At the PBE level, C3OsTa6 (space group P6_3/mmc) shows a ρ_calc of 15.59 g/cm^3, a decomposition energy ΔE_d (compound minus competing phases) of 33 meV/atom, a cohesive energy of 8.60 eV per atom and an electronic DOS g(E_F) of 0.39 per eV per atom.

At the PBEsol, Reuss's bound at 300 K level, CsUSbO6 (space group Imma) shows a PBEsol Reuss bulk modulus K_R at room temperature of 86 GPa.

At the r2SCAN level, PRhSe (space group Pmn2_1) shows an average volume per atom of 17 Å³ per atom.

At the r2SCAN+rVV10 level, Pd2IBrCl2 (space group Pc) shows a calculated ΔE (lowest direct gap − fundamental gap, free-standing 1L) of 0.07 eV, a monolayer ionization potential of 6.18 eV, a work function difference ΔΦ between the two faces of a free-standing layer of 1.04 eV, a calculated E_g(monolayer) − E_g(bulk) of 0.48 eV and a net magnetic moment per unit area of a freestanding monolayer of 0 μB per nm².

According to r2SCAN, Al2CaH2Ni (space group Pmmn) (nonmagnetic calculation) has an average volume per atom of 13 Å³ per atom.

According to r2SCAN+U, Rb7Fe2F11 (space group C2/c) has an average volume per atom of 19 Å³ per atom.

At the r2SCAN+D3 level, Mg(ClO4)2·4H2O (space group C2/m) shows a magnetic moment per atom of 0.0 Bohr magnetons per atom.

At the r2SCAN+rVV10 level, Ba2EuO3 (space group P-3m1) shows a ρ_calc of 6.92 g/cm^3, a decomposition energy ΔE_d (compound minus competing phases) of 23 meV/atom, a cohesive energy of 5.47 eV per atom and an electronic DOS g(E_F) of 0.60 per eV per atom.